First-principles data

With HSE06, we obtain for Sr2Sn (Pnma) a calculated VBM–CBM gap of 0.58 eV.
Calculations on Fe7Ti3O15 (P-1, no. 2) with r²SCAN+U yield a shear modulus G of 73 GPa and an E of 195 GPa.
Calculations on LuCuIn (P-62m, no. 189) with r²SCAN+rVV10 yield a current spin polarization (I_maj − I_min)/(I_maj + I_min) of 0.00 %, an rms Fermi velocity of 6.35 10⁵ m/s, a min. plasma freq. over all directions of 2.67 eV, a bulk resistivity times mean free path, ρ_0λ of 19.5 10⁻¹⁶ Ω m², a ρλ figure of merit along the optimum axis of 9.5 10⁻¹⁶ Ω m² and a ρλ figure of merit along the least favorable axis of 41.7 10⁻¹⁶ Ω m².
With Meep, on r²SCAN+rVV10, we obtain for Ca3ZnO (Pm-3m) an extinction ratio of the wire grid at 193 nm of 7.9 dB and a wire-grid transmittance T at λ = 193 nm of 21 %.
With r2SCAN, we obtain for Ca2RhZn6 (R-3m, no. 166) a shear modulus G of 32 GPa and an E of 84 GPa.
With r2SCAN, we obtain for Ca3Zn2Ge3 (Cmcm) a shear modulus G of 42 GPa and an E of 101 GPa.
With r2SCAN, we obtain for Ge3Te4 (Fd-3m, no. 227) a volumetric mass density of 5.61 g/cm^3, a ΔE vs. competing phases of 115 meV per atom, a cohesion energy of 2.90 eV atom⁻¹ and an electronic DOS g(E_F) of 0.30 per eV per atom.
With Boltzmann equation in PBEsol, we obtain for BeHgSn2As4 (I-42m) (temperature: 300) (remark: without scattering by electrons) an isotropic average of κ_ph at T = 300 K from the Peierls-Boltzmann equation at the PBEsol level of 6.04 W/m·K, a lowest directional κ_L at 300 K from the PBEsol phonon Boltzmann transport equation of 4.86 W/m·K and a ratio of highest to lowest directional lattice thermal conductivity at 300 K from the Boltzmann transport equation with PBEsol of 1.37.
With r2SCAN, we obtain for ZnGaON (Pmc21) a calculated direct gap E_g^dir of 0.83 eV.
With r²SCAN+rVV10, we obtain for TiTaSe (P4/nmm, no. 129) a current spin polarization (I_maj − I_min)/(I_maj + I_min) of 0.00 %, an rms Fermi velocity of 4.14 10⁵ m/s, a min. plasma freq. over all directions of 1.14 eV, a bulk resistivity times mean free path, ρ_0λ of 17.7 10⁻¹⁶ Ω m², a ρλ figure of merit along the optimum axis of 12.4 10⁻¹⁶ Ω m² and a ρλ figure of merit along the least favorable axis of 120.0 10⁻¹⁶ Ω m².
Calculations on TmCu3S3 (R-3, no. 148) with HSE06, of the electrons alone, at long wavelengths yield a birefringence δ of 0.120 and an index of refraction of 2.694.
With r²SCAN+rVV10, we obtain for InAl3P4 (P-43m, no. 215) a volume of 21.6 A^3/atom.
Calculations on Bi25FeO40 (P23, no. 195) with r²SCAN+U (remark: the magnetic order is undecided) yield a largest site-resolved magnetic moment of 3.77 μB, a spontaneous magnetization of 0.05 T and a FM stabilisation energy against the most favourable competing order of 0.0 meV per magnetic atom.
With HSE06+D3, we obtain for CdAlSbTe (R3m, no. 160) an E_f of -0.31 eV atom⁻¹.
With HSE06, we obtain for Cu2CdSiSe3S (Cm, no. 8) (temperature: 300) a lattice thermal conductivity (LTC) along the highest-LTC direction, HSE06-BTE, 300 K of 3.43 W/m·K, a direction-averaged LTC in the isotopically pure limit at 300 K (phonon BTE at the HSE06 level) of 3.30 W/m·K, a relative weight of the four-phonon channel in the scattering of phonons that carry heat, from HSE06-based Boltzmann transport at 300 K of 14.2 %, a phonon mean free path at 50% cumulative lattice thermal conductivity at 300 K (BTE, HSE06) of 141.1 nm, a lattice contribution to the a-axis thermal conductivity at 300 K (HSE06 + BTE) of 3.42 W/m·K and a phononic thermal conductivity κ_ph parallel to the crystallographic b axis at 300 K from the BTE at the HSE06 level of 3.40 W/m·K.
With r²SCAN+rVV10, we obtain for Mg4Te3Se (P-4m2, no. 115) a frequency of the lowest-lying optic mode at the zone centre of 46 cm⁻¹, a wavenumber of the highest vibrational mode at the Brillouin zone center with TO–LO splitting of 305 cm⁻¹ and an average polar-mode frequency ⟨ω⟩ of 249 cm⁻¹.
With r²SCAN+rVV10, we obtain for Li3H2 (R-3m, no. 166) a shear modulus G of 17 GPa and an E of 43 GPa.
Calculations on RhBO3 (R-3c, no. 167) (temperature: 500) with r2SCAN yield a max. principal κ_L (500 K, BTE, r2SCAN) of 34.97 W/m·K, an isotope-pure κ_ph at T = 500 K, averaged over directions (BTE, r2SCAN) of 33.82 W/m·K, a r2SCAN BTE 4ph share of heat-carrying phonon scattering at T = 500 K of 5.0 %, a phonon mean free path at 50% cumulative lattice thermal conductivity at 500 K (BTE, r2SCAN) of 81.9 nm, a BTE-calculated LTC along the a axis at 500 K using r2SCAN of 34.97 W/m·K and a lattice thermal conductivity along the b axis at 500 K (BTE, r2SCAN) of 34.97 W/m·K.
Calculations on FeSiB (Cmcm, no. 63) with r²SCAN, quasi-harmonic to first order yield a r2SCAN-calculated average linear thermal expansivity at T = 300 K of 10.4 ppm/°C, a r²SCAN mean coefficient of linear thermal expansion (CLTE) between 300 and 1000 K of 11.8 ppm/°C, a r2SCAN Grüneisen parameter γ at 300 K of 1.45 and an α_V B_T (300 K, r²SCAN) of 4.75 MPa/K.
With r²SCAN+rVV10, we obtain for Y4SnTe3 (Cmmm, no. 65) a volumetric mass density of 6.04 g/cm^3, a ΔE vs. competing phases of 4 meV per atom, a cohesion energy of 4.99 eV atom⁻¹ and an electronic DOS g(E_F) of 0.36 per eV per atom.
Calculations on Rb2CuBr5 (P4/mmm) with HSE06 yield a calculated direct gap E_g^dir of 0.18 eV.
With r2SCAN, we obtain for ilmenite-type calcium stannate a BTE-calculated LTC along the a axis at 300 K using r2SCAN of 13.82 W/m·K, a lattice thermal conductivity along the b axis at 300 K (BTE, r2SCAN) of 13.82 W/m·K, a r2SCAN BTE lattice thermal conductivity along c at 300 K of 9.54 W/m·K, a phonon mean free path at 50% cumulative lattice thermal conductivity at 300 K (BTE, r2SCAN) of 74.2 nm, an isotope-pure κ_ph at T = 300 K, averaged over directions (BTE, r2SCAN) of 12.58 W/m·K and a r2SCAN BTE 4ph share of heat-carrying phonon scattering at T = 300 K of 3.0 %. Measurements on CaSnO3 (Pnma) find a thermal conductivity of 0.0327 W/(cm K) (ceramic, 318.7 K, sample density 5.08 g/cm3, water absorption 0.57%, longitudinal heat flow).
Calculations on In3AsSe3 (Cm, no. 8) with r²SCAN+rVV10 yield a volumetric mass density of 5.33 g/cm^3, a ΔE vs. competing phases of 18 meV per atom and a cohesion energy of 3.30 eV atom⁻¹.
Calculations on Tm2C2Te (C2/c, no. 15) with Boltzmann equation in r²SCAN+rVV10 yield a wave-like tunneling fraction of the lattice thermal conductivity at 300 K from the Boltzmann transport equation with r2SCAN of 4.75 % and an average relative linewidth ⟨Γ/ω⟩ at 300 K from the r2SCAN phonon Boltzmann equation of 2.23 %.
With HSE06, we obtain for CuZnGaSe3 (Cm) a HSE06 Fermi surface complexity factor for electrons of 0.9, a minimum eigenvalue of the electron effective mass tensor at the HSE06 level of 0.12 m_e, a HSE06 electron effective mass along the heaviest direction of 0.15 m_e, a minimum vertical separation between the two lowest conduction bands near the CBM (HSE06) of 1.86 eV, an assured electron complexity factor (HSE06) of 0.9 and an assured HSE06 electron DOS effective mass of 0.12 m_e.
Calculations on Cd3Te2Se (Imm2, no. 44) (temperature: 600, bands: hse06, carriers: holes, doping: 19) with r²SCAN's bands fitted to HSE06's (with spin-orbit coupling) yield a HSE06+SOC band gap of the bands used of 1.19 eV.
Calculations on hexagonal barium titanate with r2SCAN yield a r2SCAN-calculated ε_inf of 5.45. As measured, BaTiO3 (P4mm) has an electronic permittivity of 5.8 (square of refractive index).
With HSE06, we obtain for Y3AlO6 (R-3) a calculated direct gap E_g^dir of 6.41 eV, a volumetric mass density of 4.99 g/cm^3 and a ΔE vs. competing phases of 55 meV per atom.
Calculations on ferric molybdate (Fe2Mo3O12) (Pbcn, no. 60) with r²SCAN+U, with HSE06's ε∞ yield a wavenumber of the highest vibrational mode at the Brillouin zone center with TO–LO splitting of 1004 cm⁻¹ and a maximum refractive index n over all polarization directions of 1.92.
With r2SCAN, we obtain for the Mg2Pd3In(12-32) surface (R-3m, no. 166) an electron work function of 4.02 eV.
With r2SCAN, we obtain for the AlGe(001) surface (P-1, no. 2) (remark: perhaps lowered by a distortion) a surface formation energy of 0.41 J m⁻².
With r²SCAN+U, we obtain for Zn3CoFe8O16 (Cm, no. 8) a volume of 10.7 A^3/atom.